InGaZnO₄ with an amorphous structure, O atom (bonded to 1 In, 1 Ga and 2 Zn; 3.38 Å from the defect) at an O vacancy (charge +2; the missing O was bonded to 2 In, 1 Ga and 1 Zn; nearest metals In at 2.3 Å, Zn at 2.4 Å, In at 2.5 Å, Ga at 2.8 Å and Zn at 3.3 Å) | r²SCAN (remark: not checked against measurements; a learned potential made the glass; without the cell's charged background, about 0.2 eV higher per unit of positive charge; with the core hole its sign may differ) | initial-state O 1s binding-energy shift (relative to its element's mean in the defect-free film) 0.48 eV | initial-state O 1s binding-energy shift (relative to the same atom without the defect) -0.16 eV
In-Ga-Zn oxide (amorphous, 1:4:1 metal atomic ratio), O atom (bonded to 1 In and 2 Ga; 2.41 Å from the defect) at interstitial H (charge +1; as a hydroxyl; nearest metals Ga at 2.5 Å, In at 2.7 Å, Ga at 2.8 Å, In at 3.1 Å and Ga at 3.2 Å) | r²SCAN (remark: not checked against measurements; a learned potential made the glass; without the cell's charged background, about 0.2 eV higher per unit of positive charge; with the core hole its sign may differ) | initial-state O 1s binding-energy shift (relative to its element's mean in the defect-free film) -0.01 eV | initial-state O 1s binding-energy shift (relative to the same atom without the defect) 0.23 eV
amorphous In-Zn-O with In:Zn = 1:3, O atom (bonded to 2 In and 2 Zn; 3.54 Å from the defect) at interstitial H (charge -1; as H on metal; nearest metals Zn at 1.7 Å, In at 1.9 Å, Zn at 2.6 Å, Zn at 2.8 Å and Zn at 3.2 Å) | r²SCAN (remark: not checked against measurements; a learned potential made the glass; usually not the lowest form at this charge; without the cell's charged background, about 0.2 eV higher per unit of positive charge; with the core hole its sign may differ) | initial-state O 1s binding-energy shift (relative to its element's mean in the defect-free film) -0.04 eV | initial-state O 1s binding-energy shift (relative to the same atom without the defect) -0.03 eV
In-Ga-Zn oxide (amorphous, 1:3:2 metal atomic ratio), O atom (bonded to 1 In and 2 Ga; 3.80 Å from the defect) at interstitial H (charge -1; as H on metal; nearest metals Zn at 1.6 Å, Ga at 2.2 Å, Zn at 2.7 Å, Ga at 2.9 Å and In at 3.0 Å) | r²SCAN (remark: not checked against measurements; a learned potential made the glass; usually not the lowest form at this charge; without the cell's charged background, about 0.2 eV higher per unit of positive charge; with the core hole its sign may differ) | initial-state O 1s binding-energy shift (relative to its element's mean in the defect-free film) 0.04 eV | initial-state O 1s binding-energy shift (relative to the same atom without the defect) 0.19 eV
In-Ga-Zn oxide (amorphous, 10:1:1 metal atomic ratio), O atom (bonded to 2 In and 1 Ga; 3.38 Å from the defect) at interstitial H (charge -1; as a hydroxyl; nearest metals In at 2.5 Å, In at 2.8 Å, In at 2.8 Å, Ga at 2.8 Å and Zn at 2.9 Å) | r²SCAN (remark: not checked against measurements; a learned potential made the glass; it may ionize in a larger cell; metals trap two of the electrons, and in HSE06 such forms are almost never as stable as charge +1; includes a lasting rearrangement of the glass; without the cell's charged background, about 0.2 eV higher per unit of positive charge; with the core hole its sign may differ) | initial-state O 1s binding-energy shift (relative to its element's mean in the defect-free film) -0.65 eV | initial-state O 1s binding-energy shift (relative to the same atom without the defect) -0.36 eV
In-Ga-Zn oxide (amorphous, 4:2:3 metal atomic ratio), O atom (bonded to 1 In and 2 Zn; 3.69 Å from the defect) at an O vacancy holding one H (charge -1; as H on metal; the missing O was bonded to 3 In; nearest metals In at 1.7 Å, In at 2.1 Å, In at 2.3 Å, Ga at 3.0 Å and Zn at 3.1 Å) | r²SCAN (remark: not checked against measurements; a learned potential made the glass; it may ionize in a larger cell; metals trap two of the electrons, and in HSE06 such forms are almost never as stable as charge +1; without the cell's charged background, about 0.2 eV higher per unit of positive charge; with the core hole its sign may differ) | initial-state O 1s binding-energy shift (relative to its element's mean in the defect-free film) -0.62 eV | initial-state O 1s binding-energy shift (relative to the same atom without the defect) -0.43 eV
In-Ga-Zn oxide (amorphous, 2:2:1 metal atomic ratio), O atom (bonded to 1 In, 2 Ga and 1 Zn; 3.34 Å from the defect) at interstitial H (charge -1; as a hydroxyl; nearest metals Ga at 2.4 Å, In at 2.4 Å, Zn at 2.5 Å, Zn at 2.7 Å and In at 3.1 Å) | r²SCAN (remark: not checked against measurements; a learned potential made the glass; metals trap two of the electrons, and in HSE06 such forms are almost never as stable as charge +1; includes a lasting rearrangement of the glass; without the cell's charged background, about 0.2 eV higher per unit of positive charge; with the core hole its sign may differ) | initial-state O 1s binding-energy shift (relative to its element's mean in the defect-free film) 0.32 eV | initial-state O 1s binding-energy shift (relative to the same atom without the defect) -0.22 eV
In-Ga-Zn oxide (amorphous, 3:1:1 metal atomic ratio), O atom (bonded to 2 In and 2 Zn; 3.52 Å from the defect) at an O vacancy (charge +2; the missing O was bonded to 2 In and 1 Zn; nearest metals In at 2.6 Å, In at 2.6 Å, Zn at 2.9 Å, Ga at 3.1 Å and In at 3.5 Å) | r²SCAN (remark: not checked against measurements; a learned potential made the glass; includes a lasting rearrangement of the glass; without the cell's charged background, about 0.2 eV higher per unit of positive charge; with the core hole its sign may differ) | initial-state O 1s binding-energy shift (relative to its element's mean in the defect-free film) 0.12 eV | initial-state O 1s binding-energy shift (relative to the same atom without the defect) 0.10 eV
In-Ga-Zn oxide (amorphous, 3:1:2 metal atomic ratio), O atom (bonded to 2 In and 2 Zn; 3.04 Å from the defect) at interstitial H (charge -1; as H on metal; nearest metals In at 1.8 Å, Zn at 1.8 Å, In at 2.8 Å, Zn at 2.8 Å and Zn at 3.0 Å) | r²SCAN (remark: not checked against measurements; a learned potential made the glass; usually not the lowest form at this charge; includes a lasting rearrangement of the glass; without the cell's charged background, about 0.2 eV higher per unit of positive charge; with the core hole its sign may differ) | initial-state O 1s binding-energy shift (relative to its element's mean in the defect-free film) -0.19 eV | initial-state O 1s binding-energy shift (relative to the same atom without the defect) -0.13 eV
In-Ga-Zn oxide (amorphous, 1:3:6 metal atomic ratio), O atom (bonded to 1 In, 1 Ga and 2 Zn; 2.99 Å from the defect) at interstitial H (charge -1; as H on metal; nearest metals Ga at 1.6 Å, Zn at 2.1 Å, In at 2.7 Å, Zn at 3.2 Å and Ga at 3.3 Å) | r²SCAN (remark: not checked against measurements; a learned potential made the glass; usually not the lowest form at this charge; includes a lasting rearrangement of the glass; without the cell's charged background, about 0.2 eV higher per unit of positive charge; with the core hole its sign may differ) | initial-state O 1s binding-energy shift (relative to its element's mean in the defect-free film) 0.09 eV | initial-state O 1s binding-energy shift (relative to the same atom without the defect) 0.00 eV
amorphous In-Ga-Zn oxide (In:Ga:Zn = 5:1:6), O atom (bonded to 1 In and 3 Zn; 3.04 Å from the defect) at an O vacancy holding one H (charge +1; as H on metal; the missing O was bonded to 1 In, 1 Ga and 2 Zn; nearest metals Ga at 1.8 Å, Zn at 2.0 Å, In at 2.1 Å, Zn at 2.7 Å and Zn at 3.0 Å) | r²SCAN (remark: not checked against measurements; a learned potential made the glass; without the cell's charged background, about 0.2 eV higher per unit of positive charge; with the core hole its sign may differ) | initial-state O 1s binding-energy shift (relative to its element's mean in the defect-free film) -0.10 eV | initial-state O 1s binding-energy shift (relative to the same atom without the defect) -0.07 eV
HfO₂ on GaAs(001) with Ga termination, model's only O atom bonded to one Ga and one Hf in the amorphous HfO2 in a stack | PBEsol on HSE06 geometries (remark: atoms' shifts narrowly missed their lab check; one small model of the interface) | initial-state O 1s binding-energy shift (relative to the mean line inside the amorphous HfO2) -0.52 eV
amorphous In-Ga-Zn oxide (In:Ga:Zn = 4:1:1), O atom (bonded to 3 In and 1 Ga; 3.68 Å from the defect) at an O vacancy (charge 0; the missing O was bonded to 1 In and 2 Ga; nearest metals Ga at 1.4 Å, In at 1.9 Å, Ga at 2.0 Å, In at 3.5 Å and In at 3.6 Å) | r²SCAN (remark: not checked against measurements; a learned potential made the glass; with the core hole its sign may differ) | initial-state O 1s binding-energy shift (relative to its element's mean in the defect-free film) 0.30 eV | initial-state O 1s binding-energy shift (relative to the same atom without the defect) 0.09 eV